## clean Ni(111) surface, surface Ni atom (bonded to 9 Ni, and to Cl of the adsorbate; level with the adsorbate-free surface's top heavy atom; one of 7 alike) beside the adsorbed product of the step MoCl5 → MoCl4* + Cl*, adsorbed at an areal density of 1.20/nm²
PBEsol ΔSCF on r²SCAN+rVV10 geometries results
remark: its lab check passed, but had no case like this; the product may have lower forms; about the mean of a spin-split line
Ni 2p3/2 CLS relative to the substrate component: -0.44 eV

## bare NiSi(010), in the setting Pnma, whose b is the shortest axis, surface Ni atom (bonded to 4 Si, and to C and Al of the adsorbate; 0.3 Å above the adsorbate-free surface's top heavy atom) beside intact adsorbed AlMe2(OiPr), coverage 0.44 per nm²
r²SCAN ΔSCF on r²SCAN+rVV10 geometries results
remark: its lab check passed, but had no case like this; the thin slab distorts; the surface is metastable, as it has a lower form; at best metastable, as a reacted form is lower
Ni 2p3/2 CLS relative to the substrate component: -0.84 eV
initial-state component of the Ni 2p3/2 binding energy shift with respect to the substrate line: -0.79 eV
final-state (screening) contribution to the Ni 2p3/2 binding energy shift from the substrate line: -0.05 eV